amorphous HfO2 with 6.7 OH per nm², F atom (bonded to Si, and to Hf of the surface) of intact adsorbed SiMe3F, coverage 0.84 per nm² / r²SCAN ΔSCF on r²SCAN+rVV10 geometries (remark: not checked against measurements; one small patch, and a learned potential made the glass) / core-level F 1s binding-energy shift (relative to F bonded to Si in gaseous SiMe3F) -0.26 eV / initial-state part of the F 1s shift (relative to F bonded to Si in gaseous SiMe3F) 1.27 eV / final-state (screening) part of the F 1s shift (relative to F bonded to Si in gaseous SiMe3F) -1.53 eV